LDA gives Ga4NP2As (P-4m2) a calculated direct gap Eg,dir of 0.221 eV. DSH gives Rb2CsAt3 (P-3m1) (-0.5% equibiaxial strain in (0001)) a calculated direct gap Eg,dir of 5.490 eV. HSE06 predicts that ordered Mo0.75W0.25O3 (Cm) (+1.2% equibiaxial strain in (001)) has a calculated direct gap Eg,dir of 2.702 eV. LDA predicts that ScAsO4 (P21/c) has a calculated direct gap Eg,dir of 2.054 eV. HSE06 gives NbGaO4 (C2/m) (-1.5% equibiaxial strain in (001)) a calculated direct gap Eg,dir of 5.507 eV. B3PW91 predicts that TiBi2PbO6 (R3) (lattice parameters set to PbBi2ZrO6 values) has a calculated direct gap Eg,dir of 3.988 eV. r2SCAN predicts that NbLuO4 (C2/c) (lattice parameters set to BiNbO4 values) has a calculated direct gap Eg,dir of 4.040 eV. r2SCAN gives NbAlO4 (F-43m) (lattice parameters set to AlVO4 values) a calculated direct gap Eg,dir of 5.698 eV.